Aurivillius-phase strontium bismuth tantalum oxide (Cmc21, No. 36), substitutional Pt impurity at the Sr site, chemical potentials referenced to the elemental phases
functional: rev-vdW-DF2 with HSE06 band edges
remark: not checked against measurements
formation energy (EF = Eg/2): 8.35 eV
thermodynamically stable charge state at EF = E_VBM + Eg/2: 0.00 e

hafnon (hafnium(IV) silicate), substitutional Rh impurity at the Si site, chemical potentials referenced to the elemental phases
functional: hybrid DFT (HSE06)
remark: a hybrid suits this metal reservoir poorly; not checked against measurements
thermodynamically stable charge state at EF = E_VBM + Eg/2: -1 e
formation energy in the +2 charge state with the Fermi level at the valence band maximum: 7.35 eV
formation energy in the +1 charge state with the Fermi level at the valence band maximum: 7.87 eV
formation energy in the 0 charge state with the Fermi level at the valence band maximum: 9.58 eV
formation energy in the -1 charge state with the Fermi level at the valence band maximum: 12.85 eV
formation energy in the -2 charge state with the Fermi level at the valence band maximum: 17.17 eV

near-interfacial O vacancy in the HfO2/GaAs(001) heterostructure (Ga-terminated substrate), 3.5 Å into the amorphous HfO2 from interface 2, the lower cation-terminated (001) face of GaAs against HfO2, at a site bonded to 2 Hf
functional: DFT (r2SCAN)
remark: one site in one model; one charge is only metastable; includes a wider rearrangement of the stack; the defect moves or rebonds away from this site; a lower structure may be missing; the same calculation in HSE06 missed its lab check
thermodynamic charge transition level ε(+2/+1) referenced to the GaAs valence band maximum: 2.29 eV

α-cristobalite SiO2(101) with 4.9 single silanols per nm², reaction O-H* + SiMe(OMe)3 + H2O → O-SiMe(OMe)2* + MeOH + H2O (first ligand exchange), 1.63 nm² cell
functional: r²SCAN+rVV10
H-O distance at the transition state (a bond that the reaction forms, shorter of two): 1.14 Å
H-O distance at the transition state (a bond that the reaction forms, longer of two): 1.73 Å
saddle-point distance R(Si···O) of the bond formed in the reaction: 1.83 Å
transition-state O-H bond length, shorter of the two bonds broken: 1.00 Å
transition-state O-H bond length, longer of the two bonds broken: 1.26 Å
TS bond length of the scissile Si-O bond: 1.84 Å

bare Mo(110), band of the bend of CH bonded to two C and two Mo (mixed with the bend of CH bonded to two C and Mo; the 4th highest in wavenumber of 5 such; 2 modes per cell) at the reacting site after the step C5H5* → C5H4* + H* (earlier: Cp is adsorbed alone), 1.1 nm² cell
functional: r²SCAN+rVV10
remark: the product may have lower forms
weight of the assigned motion in the band: 54 %

ZnF2(110), ligand transfer F* + AlCl3 → Cl* + AlFCl2, which hands Cl to a top Zn atom (originally bonded to 5 F), 1.65 nm² cell
functional: r²SCAN+rVV10
remark: this method missed its lab check on barriers; no saddle was found
Ea from the adsorbed state: 2.41 eV

2H-stacked WSe2 (P63/mmc) in which rhenium substitutes for 3.12% of the tungsten atoms (impurity density 5.0×10²⁰ cm⁻³), bulk vdW solid, neutral dopant array, undoped-host lattice parameters from r2SCAN+rVV10, site point group mm2, SOC off
functional: LAK on r²SCAN+rVV10 geometries
remark: not checked against measurements; another form is close in energy, and other methods may prefer it
conduction band velocity normalized to the undoped band's at the level one electron per dopant would reach (corrected for the dopant array's band folding): 0.94
conduction-band spectral weight after unfolding, at the energy one electron per impurity atom would reach: 84 %
Re contribution to the conduction band at the energy reached by filling it with one electron per dopant: 7.6 %
replaced-atom character of the undoped conduction band at the energy corresponding to a filling of one electron per dopant: 2.4 %

Si-O bond cleavage of the [Si(OH)3-OAl(OH)3]⁻ cluster (model of Al silicate) by OH⁻ (aq), 3 additional explicit water molecules, 1 M etchant, associative mechanism
functional: PBE0-D3(BJ)/SMD//B3LYP-D4
remark: this method missed its lab check; continuum solvation is poor at so high a charge; the metal has fewer neighbors than in many solids, so may react far more easily than its film; the metal may hold too few waters; forms with a further bridge, which can be much lower, were left out
log10 of the Eyring rate constant per bond (s⁻¹) at 25 °C and 1 M etchant: -0.4

zinc-blende Si0.5Ge0.5 (F-43m, No. 216), Si vacancy adjacent to an O interstitial defect, ordered-alloy cell, N↑ − N↓ equivalent to 1 μB with defect charge -1 and 0 μB with defect charge -2
functional: hybrid DFT (HSE06)
remark: the same atoms are lower as another defect
offset ΔQ of the potential energy curve minima for charge states -1 and -2: 2.44 amu^½ Å
largest shift in atomic position between the relaxed -1 and -2 charge states: 0.14 Å

near-interface V_Si in the HfO2/SiO2/Si(001) gate stack, 7.2 Å inside the Si from Si/SiO2 interface 1 (top (001) face of Si), site with 4 bonds to Si
functional: HISS
remark: one site in one model; a nearby site is lower; a lower state of another sort isn't counted; the same calculation in HSE06 missed its lab check
(+1/0) charge transition level above the Si VBM: 0.55 eV

galena (PbS) (Fm-3m), Ba on Pb's site, with the pure elements as reservoirs
functional: r²SCAN+rVV10 with HSE06 band edges
remark: not checked against measurements
formation energy (EF = Eg/2): -3.42 eV
thermodynamically stable charge state at EF = E_VBM + Eg/2: 0.00 e

amorphous In-Zn oxide (In:Zn = 1:1), Zn atom (bonded to 4 O at 1.99 to 2.06 Å), defect-free, quenched sample 6
functional: DFT (r2SCAN)
remark: such values missed their lab check; a learned potential made the glass
C_Q (e²qQ/h) of ⁶⁷Zn: 34.4 MHz
EFG tensor asymmetry: 0.21